Compound, Symmetry, Case, Theory, Remark, Result, measured
PtPd3Ge4, Pm, in the PtNi3Ge4 lattice, rSCAN, -, "near-Fermi-level density of states (DOS, window half-width ≈ 0.2 eV) 0.221 states/eV per atom", -
Fe2CoPt, Cmmm, in the Fe2CoNi lattice, TPSS, -, "near-Fermi-level density of states (DOS, window half-width ≈ 0.2 eV) 1.010 states/eV per atom; mean Fermi velocity ⟨v_F⟩ 2.954 10⁵ m/s; spin polarisation in the vicinity of the Fermi level -9.12 %; largest on-site spin moment 2.367 μB", -
HgAl5, P-6m2, on the lattice of HgGa5, r²SCAN+D4, -, "near-Fermi-level density of states (DOS, window half-width ≈ 0.2 eV) 0.443 states/eV per atom", -
Mo6PtAl, Pm-3, -, DFT (PBEsol), -, "near-Fermi-level density of states (DOS, window half-width ≈ 0.2 eV) 0.517 states/eV per atom", -
Mg4PdZn, C2/m, +0.5% strain applied along the [010] axis, DFT-LDA, -, "near-Fermi-level density of states (DOS, window half-width ≈ 0.2 eV) 0.282 states/eV per atom", -
LuIn3, Pm-3m, -, PW91, doubtful, "near-Fermi-level density of states (DOS, window half-width ≈ 0.2 eV) 0.413 states/eV per atom", -
IrPdNi2Si2Ge2, Pm, -, DFT (PBEsol), -, "near-Fermi-level density of states (DOS, window half-width ≈ 0.2 eV) 0.301 states/eV per atom", -
Ti2AgAl, P4/mmm, -, DFT (PBE), -, "near-Fermi-level density of states (DOS, window half-width ≈ 0.2 eV) 1.115 states/eV per atom; mean Fermi velocity ⟨v_F⟩ 2.696 10⁵ m/s; free-carrier plasma energy averaged over all directions 4.134 eV; basal-plane Drude plasma energy ħω_p 4.595 eV; c-axis Drude plasma frequency 3.008 eV; orientation-averaged ρλ product 8.972 10⁻¹⁶ Ω m²", -
Fe2CoPd3Ni2, Amm2, -, DFT (PBEsol), -, "near-Fermi-level density of states (DOS, window half-width ≈ 0.2 eV) 0.695 states/eV per atom; spin polarisation in the vicinity of the Fermi level -57.92 %; largest on-site spin moment 2.982 μB", -
TaVSe5, Pm, -, DFT (PBEsol), -, "near-Fermi-level density of states (DOS, window half-width ≈ 0.2 eV) 0.722 states/eV per atom; spin polarisation in the vicinity of the Fermi level 37.67 %; largest on-site spin moment 0.956 μB", -
Mn2Fe2CoNi3, P4mm, -, DFT (PBE), doubtful, "near-Fermi-level density of states (DOS, window half-width ≈ 0.2 eV) 1.888 states/eV per atom; spin polarisation in the vicinity of the Fermi level -4.54 %; largest on-site spin moment 1.397 μB", -
ordered CoNiGe0.5Si1.5, Pm, +1% strain applied along the [001] axis, DFT (PBE), -, "near-Fermi-level density of states (DOS, window half-width ≈ 0.2 eV) 0.351 states/eV per atom", -
hexagonal close-packed yttrium, -, -, DFT-LDA, -, "near-Fermi-level density of states (DOS, window half-width ≈ 0.2 eV) 1.903 states/eV per atom", -
FeCoMn2, F-43m, -, DFT (PBEsol), -, "near-Fermi-level density of states (DOS, window half-width ≈ 0.2 eV) 1.112 states/eV per atom; mean Fermi velocity ⟨v_F⟩ 1.744 10⁵ m/s; spin polarisation in the vicinity of the Fermi level 64.13 %; largest on-site spin moment 2.578 μB", -
TiTaAl2, Cmmm, -, WC, -, "near-Fermi-level density of states (DOS, window half-width ≈ 0.2 eV) 0.615 states/eV per atom; mean Fermi velocity ⟨v_F⟩ 4.410 10⁵ m/s", -
Zn3PBi, Pmm2, (001) in-plane biaxial strain of +2.4%, revTPSS, -, "near-Fermi-level density of states (DOS, window half-width ≈ 0.2 eV) 0.225 states/eV per atom; ⟨σ_∥⟩ (tension positive) 1.098 GPa", -
TaAgCo2, P4/mmm, in the TaRuCo2 lattice, r2SCAN meta-GGA, doubtful, "near-Fermi-level density of states (DOS, window half-width ≈ 0.2 eV) 0.270 states/eV per atom", -
B2 YZn, Pm-3m, -, DFT (PBEsol), -, "near-Fermi-level density of states (DOS, window half-width ≈ 0.2 eV) 1.142 states/eV per atom; mean Fermi velocity ⟨v_F⟩ 2.914 10⁵ m/s; melting point 1326 K", melting point 1378 K
MnCoPt6, P4/mmm, -, revTPSS, -, "near-Fermi-level density of states (DOS, window half-width ≈ 0.2 eV) 0.938 states/eV per atom; spin polarisation in the vicinity of the Fermi level -3.24 %; largest on-site spin moment 3.868 μB", -
Heusler LiAg2In, Fm-3m, -1% uniaxial strain along [111], RPBE, -, "near-Fermi-level density of states (DOS, window half-width ≈ 0.2 eV) 0.278 states/eV per atom; mean Fermi velocity ⟨v_F⟩ 12.41 10⁵ m/s", -
PbZnSSe, Amm2, -, DFT-LDA, -, "near-Fermi-level density of states (DOS, window half-width ≈ 0.2 eV) 0.318 states/eV per atom; mean Fermi velocity ⟨v_F⟩ 4.483 10⁵ m/s", -
rock-salt ScSb, Fm-3m, -, r2SCAN meta-GGA, -, "near-Fermi-level density of states (DOS, window half-width ≈ 0.2 eV) 0.145 states/eV per atom", -
Ir2PtNiAl4, Pm, in the Ir2PtNiSi4 lattice, optB88-vdW, -, "near-Fermi-level density of states (DOS, window half-width ≈ 0.2 eV) 0.417 states/eV per atom", -
TaCrMo2N4, P-6m2, -0.75% strain applied along the [11-20] axis, DFT (PBEsol), -, "near-Fermi-level density of states (DOS, window half-width ≈ 0.2 eV) 0.462 states/eV per atom; energy difference ΔE with respect to the unstrained lattice 0.893 meV per atom; axial stress under uniaxial loading (tensile positive) -3.972 GPa", -
VMoSi4, Cmmm, -, r2SCAN meta-GGA, -, "near-Fermi-level density of states (DOS, window half-width ≈ 0.2 eV) 0.330 states/eV per atom", -
CdMg2CuO4, Pm, -, r2SCAN meta-GGA, -, "near-Fermi-level density of states (DOS, window half-width ≈ 0.2 eV) 0.246 states/eV per atom; spin polarisation in the vicinity of the Fermi level -99.99 %; largest on-site spin moment 0.646 μB", -
Pt2SiGe, Pmc21, -, DFT (PBEsol), -, "near-Fermi-level density of states (DOS, window half-width ≈ 0.2 eV) 0.235 states/eV per atom", -
CuCo2BiO4, C2/m, pressure: 15 GPa, r2SCAN meta-GGA, doubtful, "near-Fermi-level density of states (DOS, window half-width ≈ 0.2 eV) 0.228 states/eV per atom", -
ZrWCB, R3m, applied [0001]–[1-100] shear of +1.5%, DFT (PBE), -, "near-Fermi-level density of states (DOS, window half-width ≈ 0.2 eV) 0.403 states/eV per atom; mean Fermi velocity ⟨v_F⟩ 4.490 10⁵ m/s; energy difference ΔE with respect to the unstrained lattice 1.733 meV per atom; τ_shear 3.059 GPa", -
Mg7Ta, Fm-3m, "+3% [001] uniaxial strain, lateral dimensions fixed", DFT (PBE), doubtful, "near-Fermi-level density of states (DOS, window half-width ≈ 0.2 eV) 0.422 states/eV per atom", -
NiAs-type vanadium phosphide, -, -, WC, -, "near-Fermi-level density of states (DOS, window half-width ≈ 0.2 eV) 0.644 states/eV per atom", -
W2CoB2, Immm, +1% strain applied along the [100] axis, DFT (PBE), -, "near-Fermi-level density of states (DOS, window half-width ≈ 0.2 eV) 0.482 states/eV per atom", -